Computed values

A C atom (in a molecule with no bond to the surface; bonded to 3 H and Si; one of 3 alike) of intact adsorbed trimethyl(pyrrolidino)silane on amorphous SiO$_{2}$ surface with OH at an areal density of 4.1 nm⁻² (areal coverage of 0.69 per square nanometer) was studied in PBEsol ΔSCF on r2SCAN+rVV10 geometries (remark: not checked against measurements; one small patch, and a learned potential made the glass; the surface is metastable, as it has a lower form; at best metastable, as a reacted form is lower), where its core-level C 1s binding-energy shift (relative to C bonded to 3 H and Si in gaseous SiMe3(NC4H8)) equals 0.48 eV.